First-principles data

[r²SCAN] Sc2Ir2GaAl3 [Cm]: mean Bader charge (Sc) = 1.62 e, mean Bader charge (Ir) = -3.63 e, mean Bader charge (Ga) = -0.22 e, mean Bader charge (Al) = 1.41 e
[r²SCAN] RuAgSn4 [#140]: mean Bader charge (Ru) = -0.72 e, mean Bader charge (Ag) = -0.18 e, mean Bader charge (Sn) = 0.22 e
[r2SCAN+U] Li2CaMoF8 [#82]: mean Bader charge (Li) = 0.92 e, mean Bader charge (Ca) = 1.69 e, mean Bader charge (Mo) = 2.65 e, mean Bader charge (F) = -0.77 e
[r²SCAN] SrCuAl2 [#160]: mean Bader charge (Sr) = 1.32 e, mean Bader charge (Cu) = -2.02 e, mean Bader charge (Al) = 0.35 e
[r2SCAN+rVV10] CuGaBr4 [P-42c]: mean Bader charge (Cu) = 0.55 e, mean Bader charge (Ga) = 1.38 e, mean Bader charge (Br) = -0.48 e
[r²SCAN] La4IrGe [#11]: mean Bader charge (La) = 1.06 e, mean Bader charge (Ir) = -2.33 e, mean Bader charge (Ge) = -1.92 e
[r²SCAN] Ca2MgWO6 [#14]: mean Bader charge (Ca) = 1.61 e, mean Bader charge (Mg) = 1.76 e, mean Bader charge (W) = 3.13 e, mean Bader charge (O) = -1.35 e
[r2SCAN+rVV10] GeAsSe [#12]: mean Bader charge (Ge) = 0.72 e, mean Bader charge (As) = -0.17 e, mean Bader charge (Se) = -0.55 e